DFT results

Compound; Symmetry; Functional; Volume [Å^3/atom]
monoclinic NaSmUO5; P2_1/c; DFT (r2SCAN); 14.6